DFT results

With r2SCAN, we obtain for the Sr-Ca-Au compound SrCaAu2 [Amm2] a formation enthalpy of -0.82 eV atom⁻¹.